{"formula": "Cu3Mg2P", "sg": "P63/mmc, hexagonal", "case": "Ag replacing Mg (Ag_Mg), sublattice concentration 1/12", "xc": "DFT (r2SCAN)", "lattice parameter a [angstrom]": 4.977, "c lattice constant [angstrom]": 7.721, "⟨d⟩ from the doped site to its 16 NNs [angstrom]": 2.899, "volume change per atom [%]": -0.191}
{"formula": "GaLaTeSe", "sg": "Pm, monoclinic", "xc": "DFT (r2SCAN)", "lattice parameter a [angstrom]": 6.143, "b-axis lattice constant [angstrom]": 4.420, "c lattice constant [angstrom]": 8.105, "crystallographic density Dx [g/cm3]": 6.265, "average nearest-neighbour interatomic distance [angstrom]": 2.831, "angle β between the conventional lattice vectors a and c [deg]": 90.45}